With DFT (PBEsol), we obtain for the Hf-Ru-Co-Rh compound Hf8Ru2CoRh (I4/mmm, no. 139) a DOS near E_F (about ±0.4 eV) of 0.963 states/eV per atom, an electron spin polarization in an energy window around E_F of -2.23 %, a highest spin magnetic moment among all atomic sites of 0.406 Bohr magnetons and a ΔE_mix vs. P4/mmm Hf4RuRh and P4/mmm Hf4RuCo of 5.901 meV per atom. With N12, we obtain for Nb substituting for Hf (Nb_Hf) (site 1 of 2) in Hf2WTiO8 (hafnium tungsten titanium oxide) (Pm, no. 6) (1/4 substitution) a DOS near E_F (about ±0.4 eV) of 0.481 states/eV per atom, an electron spin polarization in an energy window around E_F of 15.60 %, a cell spin magnetic moment of 1.431 Bohr magnetons and a highest spin magnetic moment among all atomic sites of 0.395 Bohr magnetons. Calculations on Si substituting for As (Si_As) in PtPd5As (platinum palladium arsenide) (P4/mmm, no. 123) (1/4 substitution) with hybrid DFT (HSE06) yield a DOS near E_F (about ±0.4 eV) of 0.411 states/eV per atom. Calculations on Ta2MoCo5 (Pmmm) with DFT (r2SCAN) yield a DOS near E_F (about ±0.4 eV) of 0.934 states/eV per atom. Calculations on Ag substituting for Mg (12-fold site) in Mg2Si (Pnma) (1 in 16) with hybrid DFT (HSE06) yield a DOS near E_F (about ±0.4 eV) of 0.191 states/eV per atom. With OFR2, we obtain for a neutral C-site vacancy (V_C) (site 4 of 5) in Ta4Zr2C5Si (Pm, no. 6) (24 atoms per supercell) a DOS near E_F (about ±0.4 eV) of 0.341 states/eV per atom. With hybrid DFT (HSE06), we obtain for the Mg-La-Al compound MgLa2Al (P4/mmm, no. 123) a DOS near E_F (about ±0.4 eV) of 0.627 states/eV per atom. Calculations on a neutral Pd-on-Pt antisite defect (Pd_Pt) in Pt-Pd-Cu compound PtPdCu6 (P4/mmm, no. 123) (32 atoms per supercell) with vdW-DF-cx yield a DOS near E_F (about ±0.4 eV) of 0.389 states/eV per atom. Calculations on ordered Ta0.5Nb1.5C (Pmn2_1, no. 31) with r2SCAN+SOC yield a DOS near E_F (about ±0.4 eV) of 0.314 states/eV per atom. Calculations on Fe substituting for Ni (Fe_Ni) in Zr-Ni-Cu compound ZrNi4Cu (F-43m, no. 216) (1/16 substitution) with DFT (PBEsol) yield a DOS near E_F (about ±0.4 eV) of 0.722 states/eV per atom, an electron spin polarization in an energy window around E_F of -13.86 %, a cell spin magnetic moment of 3.301 Bohr magnetons and a highest spin magnetic moment among all atomic sites of 2.211 Bohr magnetons. With DFT (r2SCAN), we obtain for a neutral H interstitial in UAl3 (Pm-3m) (32-atom cell) a DOS near E_F (about ±0.4 eV) of 0.602 states/eV per atom, a cell spin magnetic moment of 0.000 Bohr magnetons and a highest spin magnetic moment among all atomic sites of 2.423 Bohr magnetons. Calculations on Ga substituting for Zn (Ga_Zn) in W-Ir-Zn compound W2Ir3Zn (P4/mmm, no. 123) (1/4 substitution) with rev-vdW-DF2 yield a DOS near E_F (about ±0.4 eV) of 0.439 states/eV per atom.